{"compound": "BaSi4O9", "space_group": "P-6c2", "method": "DFT-r2SCAN", "enthalpy of formation [eV per atom]": -3.1}
{"compound": "monoclinic Ba4Au2AsP", "space_group": "P2/m, #10", "method": "DFT-r2SCAN", "remark": "doubtful", "hole eff. mass (directional harmonic avg.) [m0]": 1.047}
{"compound": "rhombohedral Ag6AsPS6", "space_group": "R3, #146", "system": "under 0.5 GPa pressure", "method": "DFT-PBEsol", "hole eff. mass (directional harmonic avg.) [m0]": 0.487}
{"compound": "monoclinic ordered GeSe0.5Te0.5", "space_group": "Cm, #8", "method": "r²SCAN+rVV10", "crystallographic density D_x [g cm⁻³]": 5.407, "average nearest-neighbor distance [Å]": 2.639, "lattice parameter a [Å]": 13.56, "b-axis lattice constant [Å]": 7.830, "unit-cell edge length c [Å]": 9.307, "∠(a, c) of the conventional cell [deg]": 119.0}
{"compound": "monoclinic Ti2PdNiSi4", "space_group": "Pm, #6", "system": "uniaxial [010] strain of -2.4%", "method": "DFT-r2SCAN", "density of states N(E) averaged over approximately E_F ± 0.2 eV [states/eV per atom]": 0.368, "energy relative to the unstrained structure [meV atom⁻¹]": 2.538, "σ_uniaxial (tensile > 0) [GPa]": -1.433}
{"compound": "orthorhombic VCo5Ga6", "space_group": "Immm, #71", "system": "+3% biaxial strain in (010), no Poisson relaxation", "method": "SevenNet-l3i5 (machine-learned potential)", "energy relative to the unstrained structure [meV atom⁻¹]": 22.90, "mean in-plane stress (negative in compression) [GPa]": 9.180}
{"compound": "triclinic C8H12N4", "space_group": "P-1, #2", "method": "r²SCAN+D3(BJ)", "remark": "without LO-TO splitting", "ω_max(Γ) [cm^-1]": 3154}
{"compound": "monoclinic ZrTi6C2N5", "space_group": "Cm, #8", "system": "uniaxial [010] strain of -2%", "method": "DFT (LDA)", "density of states N(E) averaged over approximately E_F ± 0.4 eV [states/eV per atom]": 0.337}
{"compound": "orthorhombic Pb3Cd2Se2Te3", "space_group": "Immm, #71", "method": "MACE-MPA-0 (machine-learned potential)", "cell volume per atom [Å^3/atom]": 31}
{"compound": "hexagonal Mo3GaC2", "space_group": "P6_3/mmc, #194", "method": "DFT-r2SCAN", "C33 [GPa]": 353.8, "C44 [GPa]": 121.2, "Hill-averaged Poisson ratio": 0.296, "v_L (polycrystal) [km/s]": 6.665, "polycrystalline shear wave velocity [km/s]": 3.590, "Θ_D (elastic) [K]": 515.9}
{"compound": "orthorhombic BeHgPbSe4", "space_group": "Ama2, #40", "method": "DFT (LDA)", "remark": "doubtful: it includes the strain energy of another functional's geometry", "energy per atom referenced to the I-4 atomic arrangement [meV atom⁻¹]": 34.40}
{"compound": "trigonal SrMgIn2Ga2", "space_group": "P-3m1, #164", "method": "DFT-HSE06", "density of states N(E) averaged over approximately E_F ± 0.2 eV [states/eV per atom]": 0.381}